DFT results

compound  space group  theory  result
AlMnY  Pnma  r²SCAN  unscreened plasma frequency 1.85 eV; root mean square (RMS) electron velocity on the Fermi surface 2.92 ×10⁵ m/s; λ × ρ_0 45.2 ×10⁻¹⁶ Ω m²; lowest plasma frequency ω_p 1.70 eV; maximum plasma frequency 1.94 eV; resistivity × MFP along the best axis 39.9 ×10⁻¹⁶ Ω m²
TiNa2GeO5  P4/nmm  r²SCAN  energy separation ΔE to the next valence band 0.47 eV
YLaCa2Se4  P2/m  r²SCAN+rVV10  atomic volume 25.7 Å³/atom
OsBaNa2O5  Immm  r²SCAN  splitting between the top valence band and the next same-spin band 0.05 eV
Ca2BiAs  P4/mmm  r²SCAN+rVV10  unscreened plasma frequency 6.25 eV; root mean square (RMS) electron velocity on the Fermi surface 10.1 ×10⁵ m/s; λ × ρ_0 13.5 ×10⁻¹⁶ Ω m²; lowest plasma frequency ω_p 2.25 eV; maximum plasma frequency 7.49 eV; resistivity × MFP along the best axis 9.48 ×10⁻¹⁶ Ω m²
PtMoTa6  I4/mmm  r²SCAN  ε′(633 nm) -2.7; imaginary part of the dielectric constant at a wavelength of 633 nm 27
Sn2PdLa  P2_1/m  r²SCAN  resistivity–mean free path product along the worst axis 33.7 ×10⁻¹⁶ Ω m²
CrFe2Ir9  P4/mmm  r²SCAN  magnetization M 0.00 μB/atom
SnIrRhMg  F-43m  r²SCAN  ε′(633 nm) 0.95; imaginary part of the dielectric constant at a wavelength of 633 nm 16
SrIr6Ge3Si  P-6m2  r²SCAN  unscreened plasma frequency 3.44 eV; root mean square (RMS) electron velocity on the Fermi surface 4.91 ×10⁵ m/s; λ × ρ_0 21.4 ×10⁻¹⁶ Ω m²; lowest plasma frequency ω_p 3.43 eV; maximum plasma frequency 3.44 eV; resistivity × MFP along the best axis 21.1 ×10⁻¹⁶ Ω m²
CdTl2I2Cl2  I4/mmm  r²SCAN shifted to the HSE06 gap + spin-orbit coupling  photon energy at which the direct absorption coefficient reaches 1 μm⁻¹ 3.23 eV; calculated optical absorption onset relative to E_g 0.49 eV; photon energy at which the direct absorption coefficient reaches 10 μm⁻¹ 3.82 eV; direct contribution to the absorption coefficient at 589 nm 0.00 per μm; ideal solar cell efficiency η (thickness L = 0.5 μm, direct absorption) 2.4 %
Zr3ScC2S2  P3m1  r²SCAN  atomic volume 15.5 Å³/atom
Zn2Pt3Hf  P-3m1  r²SCAN  Hf 5d partial density of states at the Fermi level per eV per Hf atom 0.61; Pt 5d partial density of states at the Fermi level per eV per Pt atom 0.27; Zn 3d partial density of states at the Fermi level per eV per Zn atom 0.007
AcMg3K2F12  R-3m  r²SCAN  magnetization M 0.06 μB/atom
Ni5Rh2Cu  I4/mmm  r²SCAN  unscreened plasma frequency 5.75 eV; root mean square (RMS) electron velocity on the Fermi surface 4.26 ×10⁵ m/s; λ × ρ_0 7.85 ×10⁻¹⁶ Ω m²; lowest plasma frequency ω_p 5.36 eV; maximum plasma frequency 5.94 eV; resistivity × MFP along the best axis 7.23 ×10⁻¹⁶ Ω m²
Al2MnHf  P4/mmm  r²SCAN  C_abs/V of a small sphere in water (400–700 nm) 16 μm²/μm³; C_abs/V of a small sphere in water (700–1350 nm) 5.2 μm²/μm³
Pt3Bi2Se2  I213  r²SCAN  number of electrons in occupied 4p states per Se atom 4.4; mean energy of the filled selenium 4p states measured from the Fermi level -4.03 eV
half-Heusler BiPdLa  -  r²SCAN+rVV10  elastic stiffness C11 142 GPa; elastic stiffness C12 49.1 GPa; elastic stiffness C44 30.9 GPa
AlWB MAB phase  -  r²SCAN  interband contribution to ε_2 at 0.5 eV 56; interband contribution to ε_2 at 0.75 eV 33; interband contribution to ε_2 at 1 eV 19; interband contribution to ε_2 at 1.25 eV 13; interband contribution to ε_2 at 1.5 eV 9.4; interband contribution to ε_2 at 2 eV 9.5
Mo2Rh3Pt3  P-6m2  r²SCAN  interband contribution to ε_2 at 0.5 eV 114; interband contribution to ε_2 at 0.75 eV 63; interband contribution to ε_2 at 1 eV 54; interband contribution to ε_2 at 1.25 eV 46; interband contribution to ε_2 at 1.5 eV 48; interband contribution to ε_2 at 2 eV 44
PbTa3P6O24  R3  r²SCAN  μ_Pb 0.20 Bohr magnetons
CuLaGe3  P2/m  r²SCAN  interband contribution to ε_2 at 3 eV 15; interband contribution to ε_2 at 5 eV 9.0
Ti3La2O9  P2_1  r²SCAN shifted to the HSE06 gap  photon energy at which the direct absorption coefficient reaches 1 μm⁻¹ 4.62 eV; calculated optical absorption onset relative to E_g 0.22 eV; photon energy at which the direct absorption coefficient reaches 10 μm⁻¹ 5.22 eV; direct contribution to the absorption coefficient at 589 nm 0.00 per μm; ideal solar cell efficiency η (thickness L = 0.5 μm, direct absorption) 0.0 %
C8H5BrN2S  P-1  r²SCAN+rVV10  electron effective mass at 9° from the a axis 1.8 m₀; effective mass of electrons (16° from the normal to the a–c plane) 8.2 m₀; electron effective mass at 10° from the normal to the ab plane 16 m₀